Simulation summary

At the r2SCAN with HSE06 band edges level, a missing O atom (VO) in rhombohedral O$_{6}$PtSr$_{3}$Zn (R$\bar{3}$c) (in the growth that favours it most) (remark: further charges may be stable) shows a defect formation energy at the valence band maximum (q = +2) of -0.18 eV, a defect formation energy at the valence band maximum (q = +1) of 0.20 eV and a defect formation energy at the valence band maximum (q = 0) of 1.54 eV.